Computed values

With PBEsol on HSE06 geometries, we obtain for the C$_\text{i}$–Ge$_\text{C}$ pair in diamond (carbon) (charge -1, spin 1/2, about Cs symmetry, nucleus: C with 3 C at 1.33 to 1.40 Å, part of the defect and with the most spin) a carbon-13 contact hyperfine coupling of 48.4 MHz, a b(¹³C) (where A∥ = a + 2b) of 71.8 MHz and an atomic spin population (Voronoi partitioning) of 0.600 electrons. Calculations on Re on Si's site in 4H-SiC (space group P63mc) (4H polytype, charge +1, spin 1, on the quasi-cubic site of Si, about C3v symmetry, nucleus: C with 3 Si at 1.89 to 1.91 Å and 1 Re at 1.97 Å, 1.97 Å from the atom with the most spin, mean of 3 alike) with DD-PBE0 on HSE06 geometries yield a carbon-13 contact hyperfine coupling of -11.7 MHz, a b(¹³C) (where A∥ = a + 2b) of -0.95 MHz and an atomic spin population (Voronoi partitioning) of 0.050 electrons. With HSE06, we obtain for the Sn$_\text{Hf}$–C$_\text{O}$ pair in monoclinic hafnium oxide (charge +1, spin 1/2, on the O site with 3 Hf at a mean 2.08 Å, about C1 symmetry, nucleus: C with 1 O at 1.41 Å, 1 Sn at 2.14 Å and 2 Hf at 2.31 to 2.33 Å, part of the defect and with the most spin) (remark: this charge is never the stable one) a carbon-13 contact hyperfine coupling of 96.1 MHz, a b(¹³C) (where A∥ = a + 2b) of 63.7 MHz, an atomic spin population (Voronoi partitioning) of 0.688 electrons, a PAW-sphere s spin population of the atom of 0.025 electrons and an atomic p spin population ρ$_p$ (PAW sphere) of 0.346 electrons. Calculations on the Mg$_\text{Al}$–C$_\text{Al}$ pair in sapphire (alumina) (charge -1, spin 1/2, about C1 symmetry, nucleus: C with 3 O at 1.37 to 1.41 Å, part of the defect and with the most spin) with HSE06 yield a carbon-13 contact hyperfine coupling of 529 MHz, a b(¹³C) (where A∥ = a + 2b) of 82.1 MHz, an atomic spin population (Voronoi partitioning) of 0.710 electrons, a PAW-sphere s spin population of the atom of 0.082 electrons and an atomic p spin population ρ$_p$ (PAW sphere) of 0.411 electrons. Calculations on the Cu$_\text{i}$–C$_\text{O}$ pair in α-quartz silica (space group P3$_2$21) (charge +2, spin 1/2, about C1 symmetry, nucleus: C with 2 Si at 1.84 to 1.85 Å and 1 Cu at 2.11 Å, part of the defect and with the most spin) with HSE06 (remark: may be spin-contaminated) yield a carbon-13 contact hyperfine coupling of 94.5 MHz, a b(¹³C) (where A∥ = a + 2b) of -59.9 MHz, an atomic spin population (Voronoi partitioning) of 1.294 electrons, a PAW-sphere s spin population of the atom of 0.037 electrons and an atomic p spin population ρ$_p$ (PAW sphere) of 0.639 electrons. With r²SCAN on HSE06 geometries, we obtain for Be on B's site next to C on B's site in h-BN (space group P63/mmc) (at the measured lattice, charge -1, spin 1/2, about Cs symmetry, nucleus: C with 3 N at 1.36 to 1.42 Å, part of the defect and with the most spin) (remark: in a test radical the isotropic part was over 25% off the all-electron value) a carbon-13 contact hyperfine coupling of 115 MHz and a b(¹³C) (where A∥ = a + 2b) of 66.1 MHz. Calculations on the Hf$_\text{Si}$–C$_\text{Si}$ pair in beta-silicon nitride (charge -1, spin 1/2, about Cs symmetry, nucleus: C with 3 N at 1.38 to 1.46 Å, part of the defect and with the most spin) with HSE06 yield a carbon-13 contact hyperfine coupling of 141 MHz, a b(¹³C) (where A∥ = a + 2b) of 74.2 MHz, an atomic spin population (Voronoi partitioning) of 0.626 electrons, a PAW-sphere s spin population of the atom of 0.033 electrons and an atomic p spin population ρ$_p$ (PAW sphere) of 0.383 electrons. With r²SCAN on HSE06 geometries, we obtain for C on O's site next to La on Zr's site in monoclinic ZrO2 (space group P21/c) (charge 0, spin 1/2, on the O site with 4 Zr at a mean 2.21 Å, about C1 symmetry, nucleus: C with 1 O at 1.39 Å, 3 Zr at 2.15 to 2.54 Å and 1 La at 2.57 Å, part of the defect and with the most spin) (remark: in a test radical the isotropic part was over 25% off the all-electron value) a carbon-13 contact hyperfine coupling of 84.5 MHz and a b(¹³C) (where A∥ = a + 2b) of 55.8 MHz.